Computed values

Q: What does ωB97X-D3(BJ) give for the reactant complex of the gas-phase protolysis NbI5 + N2H4 → Nb(NH2NH)I4 + HI (singlet)?
A: The entropy at 298 K and 1 bar relative to the separated reactants is -183.6 J/(mol K) and the total Hirshfeld charge on the first reactant's atoms is -0.41 e.

Task: estimate the PBEsol + Landauer transport result for P segregated to the Σ3 (112)[1-10] coherent twin STGB in body-centred cubic Mo (dopant on Mo site, 1.37 dopant atoms/nm²) (remark: the same calculation in r2SCAN missed its lab check on pure metals' clean boundaries; may not be converged).
Answer: specific resistance added to the clean boundary's 0.082 fΩ m², specific resistance 0.730 fΩ m², mean electron reflection probability 47.5 % and Landauer conductance per area 0.6510 ×10¹⁵ S/m²

Task: estimate the PBE0-D3(BJ) result for the gas-phase reaction ZnMe(hfac) → ZnMe + hfac (hfac: hexafluoroacetylacetonato).
Answer: Zn-O distance to the leaving ligand in the reactant 1.970 Å, total Wiberg-Mayer bond order to the leaving ligand 0.34, Bader charge on the leaving ligand in the reactant -0.73 e and electronic dissociation energy to unrelaxed fragments 471 kJ/mol

Q: What does ωB97X-D3(BJ) give for gaseous As(OEt)3⁺ (doublet, cation of: triethoxyarsine)?
A: The Hirshfeld charge on the As atom is 0.68 e, the Hirshfeld charge on each ethoxo ligand is 0.11 e, the Hirshfeld spin population on the As atom is 0.43 and the Hirshfeld spin population on each ethoxo ligand is 0.19.

Q: What does RPBE//r2SCAN+rVV10 give for the reaction SiH3(g) + Cl* → SiH3Cl(g) (abstraction by a radical) at a surface Si atom on Cl-covered Si(001)-2×1 (2.36 nm² cell) (remark: not checked against measurements)?
A: The adsorption energy before reaction (negative if bound) is 0.06 eV, the reaction energy (from the separated reactants to the separated products) is -0.71 eV, the reaction energy (from the separated reactants to the adsorbed products, before desorption) is -0.58 eV and the desorption energy of the gaseous product is -0.12 eV.

Q: What does RPBE give for the hydrogen interstitial complexed with a tungsten monovacancy in 2H-tungsten diselenide (2H polytype, at the measured lattice, charge -1, C2v symmetry, local vibrational mode: the highest of 3, an asymmetric W-H-W stretch) (remark: the ground state's spin is unsure; may depend on the cell's size and k-points; rough, as the stretch pulls hard on its neighbours)?
A: The harmonic wavenumber is 1270 cm-1.

Q: What does HSE06-D3(BJ)//r2SCAN+rVV10 give for the reaction O-H* + Ru(tmm)(CO)3 → O-Ru(CO)3(tmm·H)* (Ru(tmm)(CO)3 = tricarbonyl(trimethylenemethane)ruthenium) at a full inhibitor layer of butylphosphonic acid (bound by BuPO3H2 + OH* → PC4H10O3* + H2O; 4.5 per nm²), less one molecule per cell, on hydroxylated m-ZrO2(-111) with 4.5 bridging OH/nm² (1.33 nm² periodic slab model) (remark: not checked against measurements; the reference layer relaxed to a lower form)?
A: The reaction energy (from the separated reactants to the adsorbed products) is 1.98 eV.

Q: What does RPBE give for germanium at the silicon position in nickel disilicide (space group Fm-3m) (remark: not checked against measurements; the real crystal may never be dilute in its defects)?
A: The formation energy relative to that of Ge's most stable site (extreme Ni-rich limit, where a native defect costs no energy) is 0.00 eV, the formation energy relative to that of Ge's most stable site (extreme Si-rich limit, where a native defect costs no energy) is 0.00 eV and the formation energy relative to that of Ge's most stable site (chemical potentials midway between their two extremes) is 0.00 eV.

Q: What does rev-vdW-DF2//r2SCAN+rVV10 give for the etch step (*O)3Si(CH3) + H(g) → (*O)3Si(CH2•) + H2(g) (H• taking H) on α-cristobalite SiO2(101) with 4.9 single silanols per nm² (1.63 nm² cell) (remark: r2SCAN+rVV10 missed its lab check on barriers; semilocal DFT tends to lower or remove radicals' barriers)?
A: The activation barrier (from the adsorbed state) is 0.23 eV, the transition-state energy (relative to the separated reactants) is 0.14 eV, the reverse barrier (from the adsorbed products) is 0.31 eV and the overall barrier (largest rise from any state to a later one, desorption included) is 0.23 eV.

Task: estimate the harmonic transition-state theory on optB88-vdW//rev-vdW-DF2 result for SiH3N(C(CH3)(NCH3))(CH3)* → Me-amd* + SiH3* on the Ir(111) surface (Me-amd: N,N'-dimethylacetamidinate) (remark: the same calculation in rev-vdW-DF2 missed its lab check on barriers; it probably has a faster way to split; only an estimate, as no saddle converged; a reactant or product has no intact minimum).
Answer: log10 of the backward rate constant in s⁻¹ (300 °C, per site at unit coverages) -5.3

Task: estimate the HSE06 on r2SCAN+rVV10 geometries result for polar orthorhombic (Pca21) Hf0.5Zr0.5O2 with Al on 6.25% of the cation sites and compensating vacancies on 1.56% of the O sites ((001) film at +2% biaxial strain, one quasi-random Hf15Zr15Al2O63 cell, uniform polarization reversal through the tetragonal structure) (remark: not checked against measurements; the path passes a structure below both polar states; the tetragonal structure is distorted).
Answer: switching barrier 25.4 meV per formula unit

Task: estimate the rev-vdW-DF2//r2SCAN+rVV10 result for (cyclopentadienyl)tris(dimethylamido)hafnium adsorbed on a full inhibitor layer of butylamine (bound by BuNH2 + OH* → C4H10N* + H2O; 4.2 per nm²) on non-crystalline HfO2 with 6.7 surface OH groups per square nanometer (1.19 nm² periodic slab model) (remark: not checked against measurements; one patch of a glass that a learned potential made).
Answer: molecular adsorption energy (negative if bound) -0.75 eV

Q: What does PBE0-D3(BJ) give for the gas-phase reaction Ni(dmamp)2 + H2 → NiH(dmamp) + Hdmamp (dmamp: 1-dimethylamino-2-methyl-2-propoxo) (remark: a ground state's spin is unsure)?
A: The magnitude of the transition state's imaginary frequency is 1152 cm-1, the H-H distance in the transition state (breaking bond) is 1.050 Å, the Ni-O distance in the transition state (breaking bond) is 2.127 Å, the O-H distance in the transition state (forming bond) is 1.216 Å and the Ni-H distance in the transition state (forming bond) is 1.852 Å.

Task: estimate the rev-vdW-DF2 result for CH3CH2CH2CH3 on Co(0001) (remark: this method missed its lab check).
Answer: adsorption energy (negative if bound) -0.44 eV and formation energy (against CH4(g) and H2(g)) 1.51 eV

Q: What does r²SCAN give for an O atom (bonded to 2 In and 1 Ga; 3.01 Å from the defect) at an O vacancy holding two H (charge 0; as two H on metals; the missing O was bonded to 3 In and 1 Zn; nearest metals In at 1.8 Å, Zn at 2.0 Å, In at 2.2 Å, In at 2.6 Å and Ga at 3.5 Å) in a-InGaZnO4 (remark: such values missed their lab check; a learned potential made the glass; includes a lasting rearrangement of the glass)?
A: The quadrupole coupling C_Q of ¹⁷O is 5.91 MHz and the field-gradient asymmetry η is 0.29.

Task: estimate the HSE result for zinc at the aluminum position in sapphire (aluminum oxide) (charge 0, spin 1/2, about C1 symmetry, nucleus: O with 3 Al at 1.85 to 1.96 Å and 1 Zn at 1.92 Å, 3.94 Å from the atom with the most spin).
Answer: net p spin on the atom (in its PAW sphere) 0.151 electrons